formula & case & theory & remark & ⁶⁷Zn C_Q [MHz] \\
\hline
InGaZnO$_{4}$ in the amorphous phase & Zn atom (bonded to 4 O; 3.83 Å from the defect) at an O vacancy (charge +2; the missing O was bonded to 1 In, 1 Ga and 2 Zn; nearest metals Zn at 1.9 Å, Ga at 2.1 Å, Zn at 2.5 Å, In at 3.0 Å and Ga at 3.1 Å) & LAK on r²SCAN geometries & such values missed their lab check; a learned potential made the glass & 21.7 \\